DFT results

According to HSE06 (partly with r2SCAN force constants) + T-matrix and Boltzmann transport, substitutional Na (Na_C) in diamond (C) (neutral defect with 3 unpaired electrons) (remark: the same calculation in r2SCAN missed its lab check; leaves out scattering by the defect's spin or reorientation; from a small supercell, whose images affect the defect strongly; rough, as an atom is too loosely held to be harmonic) has a threshold defect concentration (lowering the lattice thermal conductivity at 300 K by 10%) of 1.7e+18 cm⁻³ and a threshold defect concentration (lowering the lattice thermal conductivity at 300 K by 50%) of 2.3e+19 cm⁻³. According to PBEsol (partly with r2SCAN force constants) + T-matrix and Boltzmann transport, Ge replacing Sn (Ge_Sn) in cassiterite (SnO2) (neutral defect, directionally averaged) (remark: the same calculation in r2SCAN missed its lab check) has a threshold defect concentration (lowering the lattice thermal conductivity at 300 K by 10%) of 1.1e+20 cm⁻³. At the HSE06 (partly with r2SCAN force constants) + T-matrix and Boltzmann transport level, As replacing C (As_C) in zinc-blende SiC (q = +1, no scattering by free electrons or holes) (remark: the same calculation in r2SCAN missed its lab check on dopants that give free carriers; the defect's scattering is probably a little low; may not be converged in the phonon mesh) shows a threshold defect concentration (lowering the lattice thermal conductivity at 300 K by 10%) of 2.4e+18 cm⁻³ and a threshold defect concentration (lowering the lattice thermal conductivity at 300 K by 50%) of 6e+19 cm⁻³. At the HSE06 (partly with r2SCAN force constants) + T-matrix and Boltzmann transport level, Be replacing B (Be_B) in cubic B1 N1 (space group F-43m) (q = -1, no scattering by free electrons or holes) (remark: the same calculation in r2SCAN missed its lab check on dopants that give free carriers; the defect's scattering is probably a little low) shows a threshold defect concentration (lowering the lattice thermal conductivity at 300 K by 10%) of 6.6e+19 cm⁻³.